DFT results

At the ωB97M-V/SMD//B3LYP-D4 level, H₃PO₄-assisted hydrolysis of the Si–N bond in the SiCN cluster model SiF₃-NHCH₃ in aqueous solution (3 additional explicit water molecules, 1 M etchant, associative mechanism) (remark: this method missed its lab check; no saddle was found, so a constrained structure stands in for it) shows an electronic energy change from the separated reactants to the first transition state (forming the Si-O bond) of -27.9 kJ mol⁻¹.
At the ωB97M-V/SMD//B3LYP-D4 level, F⁻-induced Si–O bond scission in Si(OSiH₃)(CH₃)₂–OSiH₃ (low-k SiCOH cluster model) in aqueous solution (3 additional explicit water molecules, 1 M etchant, associative mechanism) (remark: this method missed its lab check; no saddle was found, so a constrained structure stands in for it) shows an electronic energy change from the separated reactants to the first transition state (forming the Si-F bond) of -15.9 kJ mol⁻¹.
According to ωB97M-V/SMD//B3LYP-D4, Ge-O bond breaking by H₃PO₄(aq) in GeO modeled as a Ge(OH)-OGeOH cluster (3 additional explicit water molecules, 1 M etchant, associative mechanism) (remark: this method missed its lab check; no saddle was found, so a constrained structure stands in for it) has an electronic energy change from the separated reactants to the first transition state (forming the Ge-O bond) of -50.9 kJ mol⁻¹ and an electronic energy of the third transition state relative to the separated reactants (Ge-O forms and Ge-O breaks) of -72.4 kJ/mol.
According to ωB97M-V/SMD//B3LYP-D4, the Si–H bond of the cluster SiH₂(NH₂)–H (hydrogen-rich nitride/polysilazane model) oxidized by aqueous H₂O₂ (3 more waters included explicitly, 1 mol dm⁻³ etchant, oxidation proceeds stepwise) (remark: this method missed its lab check; no saddle was found, so a constrained structure stands in for it) has an electronic energy change from the separated reactants to the first transition state (forming the Si-O bond) of 21.0 kJ mol⁻¹.